{"compound": "In24GeBi22Te", "space_group": "No. 99", "method": "r2SCAN+rVV10", "magnetic moment per atom [Bohr magnetons per atom]": 0.00}
{"compound": "Al2ZrO5", "space_group": "No. 63", "method": "DFT-r2SCAN", "high-frequency dielectric constant": 3.44, "min. optical phonon freq. (Γ point) [cm-1]": -49, "maximum zone-center phonon frequency with LO-TO splitting [cm-1]": 929}
{"compound": "Pb2Mn2O7", "space_group": "No. 227", "method": "DFT-r2SCAN", "mean atomic volume [A^3/atom]": 11.5}
{"compound": "NaNi2Al2Ge2SbO12", "space_group": "P-1", "method": "r2SCAN+U", "magnetic moment per atom [Bohr magnetons per atom]": 0.00}